DFT results

| Crystal | Symmetry | Case | Functional | Calculated VBM–CBM gap [eV] |
|---|---|---|---|---|
| SrPd2Sb | Pnma | (100) surface, 3.9 Å film | HSE06 | 0.00 |